* wurtzite ZnO (space group P63mc), Ag on Zn's site next to N on O's site, charge +3, spin 1/2, about Cs symmetry, nucleus: Ag with 2 O at 2.00 Å and 1 N at 2.04 Å, part of the defect, 2.04 Å from the atom with the most spin: HSE06 (remark: transition-metal guests' couplings missed their lab check; the orbital term is left out, and may be large) ¹⁰⁷Ag A-tensor principal component (smallest in magnitude) 2.61 MHz, intermediate-magnitude principal value of the ¹⁰⁷Ag hyperfine tensor -10.3 MHz, ¹⁰⁷Ag A-tensor principal component (largest in magnitude) -22.9 MHz, A$_{iso}$ core-polarization term for ¹⁰⁷Ag -3.93 MHz